Simulation summary

r2SCAN (VASP, unrelaxed, cells: 4, k points: 2) gives a-Ti0.50Si0.50/Si interface model 14 with B_Si in plane 2 (site 1, 4 Si in the first shell) a segregation energy relative to the bulk of -0.73 eV and an electron barrier height shift of 0.172 eV. HSE06 (VASP, on a learned potential's structure, mesh: 2) predicts that S hopping along Ge(for Si⁰)-Si¹⁺-O at a Si(110)/SiO2 interface, model C (entry 45: Si-Si 2.39 Å, Si-O-Si 141°) has a formation energy referenced to the atom in crystalline Si of -0.58 eV. r2SCAN gives wide sample 7 of the Si/amorphous Ti0.50Si0.50 junction with Si replaced by P at site 24 of the film (coordination shell of 6 Ti and 3 Si) a dopant-induced volume change of 1.04 Å3, an energy left over after taking out the dopant atom of 0.0022 eV and an abs(ΔV) remaining after removal of the dopant of 0.32 Å3. r2SCAN predicts that a Σ3 (110) twist grain boundary in W with substitutional N at the tight site has a grain boundary expansion of 0.692 angstrom and a resistance-area product of 1.694 fΩ m². RPA (VASP, free layers: 3, k points: 12, layers: 6) predicts that O on Pd(111) under +1.5% strain has an adsorption energy of oxygen at a coverage of 1/4 ML of -1.30 eV and a differential O chemisorption energy (1/4 → 1/2 ML) of -0.81 eV. HSE06 + SOC predicts that In for Si in plane 4 (site 1, with 4 Si as neighbours) at a contact of amorphous Mo0.33Si0.67 on Si, sample 2 has a segregation energy relative to the bulk of -0.56 eV and an electron barrier height shift of 0.498 eV. PET-MAD (a learned potential) gives Ge migration along Si⁰–C–O (C on the Si²⁺ site) at the Si(001)/SiO2 interface under +4.0% strain (model B, entry 12, Si–Si = 2.34 Å, ∠Si–O–Si = 138°) a formation energy referenced to the atom in crystalline Si of 2.86 eV and a ΔE of the hop of -2.88 eV. BEEF-vdW (VASP) gives chemisorbed O on 1 ML Co/Ni(111) strained by +1% an adsorption energy of oxygen at a coverage of 1/4 ML of -2.52 eV. HSE06 (VASP, on relaxed structures, arrangements: 3, force limit: 0.015, mesh: 4) predicts that P migration along the Si⁰-Si³⁺-O path at a rough Si(001)/SiO2 interface (entry 2, Si-Si bond length 2.27 Å, Si-O-Si angle 124°) has a formation energy referenced to the atom in crystalline Si of 2.54 eV. kinetic Monte Carlo on BEEF-vdW (Quantum ESPRESSO, hop ceiling: 3) predicts that oxygen on W(110), after 300 L of O2 at 600 K has an O* coverage of 1 ML. r2SCAN gives the Cu Σ5(210) GB (structure 2) co-doped with C (interstitial site 2) and O (loose substitutional site) a ΔE_seg per defect of -0.81 eV, a GB energy of 0.2 J/m^2, a grain boundary expansion of 0.898 angstrom and a resistance-area product of 0.513 fΩ m². r2SCAN predicts that substitutional Al on Si site 1 (3 Ge and 1 Si neighbors) in layer 3 of the a-Ti0.50(Si,Ge)0.50/Si0.5Ge0.5 interface (sample 4) has a dopant-induced volume change of -0.477 Å3, an energy left over after taking out the dopant atom of 0.00093 eV and an abs(ΔV) remaining after removal of the dopant of 0.65 Å3. HSE06 (VASP, on relaxed structures) predicts that interfacial B diffusing along the Se-Si(IV)-O pathway at SiO2/Si(111) with Se in place of one O (model D, around site no. 27, θ(Si-O-Si) = 148° and 131°) has a formation energy referenced to the atom in crystalline Si of 0.86 eV. r2SCAN (our DFT code, on a learned potential's structure, mesh ang: 28, transmission mesh ang: 130) predicts that a (11-21) grain boundary in Ru with O in hole 1 has a resistance-area product of 0.702 fΩ m². HSE06 (VASP, on relaxed structures, hybrid on mesh: True, spin orbit: False) gives arsenic transfer across the O–Si(IV)–O unit at the Si(111)/SiO2 boundary (model A, site 14, 139° and 118° Si–O–Si linkages) a formation energy referenced to the atom in crystalline Si of 6.06 eV. HSE06 + SOC gives a-Ti0.50Si0.50/Si interface model 9 with In_Si in plane 4 (site 4, 4 Si in the first shell) a segregation energy relative to the bulk of -1.18 eV and an electron barrier height shift of 0.620 eV. r2SCAN (CP2K, relaxed, force limit: 0.02, mesh basis: TZV2P) predicts that the Si(0)-Si(III)-O hop of H at the interface of (110) silicon with SiO2 (structural model H, entry 52, 2.31 Å Si-Si bond, 146° Si-O-Si angle) has a migration barrier of 1.14 eV. r2SCAN gives the Σ3 twist (110) copper grain boundary with an impurity S atom occupying interstice 1 a ΔE_seg per defect of -0.71 eV, a GB energy of 0.4 J/m^2, a grain boundary expansion of 0.841 angstrom and a resistance-area product of 0.537 fΩ m². a tunnelling model on HSE06 + SOC predicts that substitutional Sb on Si site 4 (1 Co and 4 Si neighbors) in layer 2 of the a-Co0.50Si0.50/Si interface (sample 2) has a log10 of the specific contact resistance in Ω cm² of -9.09. CCSD(T) at the basis limit gives the pathway for AlBr insertion into the H3C-SiH3 bond an activation barrier for insertion of 175.55 kJ mol⁻¹, a ΔE_r of -70.52 kJ mol⁻¹ and a singlet–triplet gap of the inserting species of 277.34 kJ mol⁻¹. r2SCAN predicts that a (10-14) grain boundary in Ru with N in hole 1 and O in hole 3 has a grain boundary expansion of 0.557 angstrom and a resistance-area product of 0.789 fΩ m². HSE06 + SOC gives P_Si at the a-Ti0.50(Si,Ge)0.50/Si0.5Ge0.5 contact (wide sample 4, layer 5, site 3, nearest neighbors: 4 Si) a segregation energy relative to the bulk of -0.59 eV and an electron barrier height shift of -0.375 eV. HSE06 (VASP, unrelaxed, k points: 2, spin orbit: False) predicts that a-Pt0.50Si0.50/Si interface model 1 with Sb_Si in plane 1 (site 1, 4 Si in the first shell) has a segregation energy relative to the bulk of -1.09 eV and an electron barrier height shift of -0.439 eV. HSE06 (VASP, on relaxed structures, arrangements: 3, test path: True) predicts that S hopping along Si⁴⁺-N(for O)-Si⁴⁺ in amorphous SiO2, model B (across 1: Si-O-Si 114°) at -2.1% strain has a migration barrier of 0.65 eV.